DFT results

formula & method & remark & Ea from the adsorbed reactant [eV] \\
\hline
CH3C(CH3)N* dissociation to CH3C(CH2)N* + H* at the (321) surface of molybdenum & optB88-vdW//rev-vdW-DF2 & the same calculation in rev-vdW-DF2 missed its lab check & 0.26 \\
the reaction Al(N(CH3)2)(Cp)* → Al(Cp)* + N(CH3)2* on Al-terminated RuAl(100) & r²SCAN+rVV10//rev-vdW-DF2 & the same calculation in rev-vdW-DF2 missed its lab check & 1.35 \\
Rh–CF3C(O)CC(CF3)O bond cleavage in Rh(CF3C(O)CC(CF3)O)(CO)2*, yielding Rh(CO)2* and CF3C(O)CC(CF3)O*, on Rh(111) & rev-vdW-DF2 & this method missed its lab check; the barrier may be far too high, as the path may not begin at the reactant's lowest pose & 0.71 \\
elementary step Mo(NH)I2* → Mo(HI)NI* on β-Mo2N(001) with Mo/N termination & r²SCAN+rVV10//rev-vdW-DF2 & the same calculation in rev-vdW-DF2 missed its lab check; the program warned about an electronic state; only an estimate, as no saddle converged; a reactant or product has no intact minimum & 2.72 \\
SiF2I(ads) → SiF2(ads) + I(ads) on NiSi(111) with mixed Ni/Si termination & RPBE//rev-vdW-DF2 & - & 0.24 \\
reaction Rh(C2H4)2(Cp)* → Rh(cyclo[CCHCHCHCH])(C2H4)2* + H* on Al/Rh-terminated RhAl(110) & RPBE//rev-vdW-DF2 & the reactant is unbound in this method, so this means little & 0.80 \\
Ti(NH2)Br2(ads) → Ti(NH)Br2(ads) + H(ads) on TiN(100) with mixed N/Ti termination & RPBE//rev-vdW-DF2 & - & 1.03 \\
CH3C(O)O* dissociation to CH2C(O)O* + H* at the (111) surface of copper & rev-vdW-DF2 & this method missed its lab check & 1.88 \\